| crystal | case | method | remark | O K-edge absorption onset at a cross section of 0.25 Mb [eV] | O K-edge XAS centroid (528–548 eV) [eV] | O K-edge XAS peak position (1st of 4 peaks) [eV] | position of the 2nd of 4 oxygen K-edge absorption peaks [eV] | position of the 3rd of 4 oxygen K-edge X-ray absorption peaks [eV] | O K-edge XANES peak energy (peak 4 of 4) [eV] |
|---|---|---|---|---|---|---|---|---|---|
| InGaZnO4 in the amorphous state | O atom (neighbours Zn at 1.94 Å (which has 4 O), Zn at 2.08 Å (6 O), In at 2.10 Å (6 O), Zn at 2.13 Å (5 O)), defect-free, melt-quenched sample 7, broadened by 1 eV, energy scale aligned to the experimental peak of ZnO | LAK with a full core hole on r2SCAN geometries | such values missed their lab check; a learned potential made the glass | 531.47 | 538.61 | 533.6 | 535.7 | 541.4 | 544.1 |